Simulation summary

Compound & System & Method & Remark & Result \\
\hline
interstitial Ir impurity in hydrogenated silicon carbonitride dielectric (amorphous SiCN:H, [H] = 21 at.%) & charge state +1, averaged over the lowest-energy site in each cell & r2SCAN & the glass is a bond-switching model; the guest binds to a flaw of the glass in some cells & Q_B(Ir) -1.12 e; total spin moment of the cell 0.0 μ_B \\
antipolar Pbca-Hf0.5Zr0.5O2 with 12.5% of the host cations replaced by europium and 3.12% of the oxygen sites left vacant to compensate & no applied stress, one SQS realization with cell contents Hf14Zr14Eu4O62 & r2SCAN & not checked against measurements & ΔE relative to the polar Pca2_1 phase 0.4 meV per formula unit \\
β-Ga2O3 & native O interstitial adjacent to an Al atom occupying a Ga lattice site (O_{i}–Al_{Ga}), charge 0, at a 6-fold site of Ga and a 3-fold site of O, C1 symmetry, atom: the defect's O, with 1 O and 1 Ga as neighbours & r2SCAN & - & O-O-Ga angle 105 deg \\
SiO2 (amorphous, surface OH: 4.1 nm⁻²) & band of the bend of OH bonded to Si (the higher in wavenumber of 2 such; one mode per cell) at the reacting site after the step O-H* + SiMe3(OMe) → O-SiMe2(OMe)* + CH4, cell area 1.5 nm² & rev-vdW-DF2 & such values missed their lab check in r2SCAN+rVV10; one small patch, and a learned potential made the glass; the product may have lower forms & harmonic vibrational wavenumber ν̃ 1210 cm-1 \\